{"compound": "tetragonal SnZrSe2S2", "space_group": "P-4", "method": "r2SCAN meta-GGA", "lattice constant a [Å]": 5.943, "lattice constant c [Å]": 10.65, "density [g/cm³]": 3.813, "mean distance to the nearest neighbour [Å]": 2.466, "shortest distance from S to its first shell of neighbours [Å]": 2.407, "longest distance from S to its first shell of neighbours [Å]": 2.423}
{"compound": "hexagonal GaZr6P2", "space_group": "P-62m", "system": "(0001) plane strained biaxially by -1.5%", "method": "r2SCAN meta-GGA", "strain normal to the (0001) plane [%]": 1.362}